Within r2SCAN+rVV10, the band of the rock of CH3 bonded to N (the 3rd highest in wavenumber of 3 such; 2 modes per cell) at the reacting site before the step O-H* + (O)2Hf(C5H5)(NMe2)* → (O)3Hf(C5H5)* + HNMe2 (earlier: HfCp(NMe2)3 binds at O-H and loses NMe2 as HNMe2, then the grafted group loses NMe2 as HNMe2 to another O-H) on OH-terminated amorphous SiO2 (4.1 OH nm⁻²) (slab model with a cell area of 1.5 nm²) (remark: one small patch, and a learned potential made the glass) is found to have a participation of the named motion in the band of 79 %.
Within r2SCAN on HSE06 geometries, an O–Y defect pair (O_i–Y_Al) in alpha-Al2O3 (charge +1, spin 1/2, about C1 symmetry, nucleus: Y with 10 O at 2.02 to 3.05 Å, part of the defect, 2.45 Å from the atom with the most spin) (remark: the isotropic part lacks core polarization) is found to have an isotropic hyperfine constant a of yttrium-89 of 4.42 MHz and an anisotropic ⁸⁹Y hyperfine parameter b (A∥ = a + 2b) of 0.29 MHz.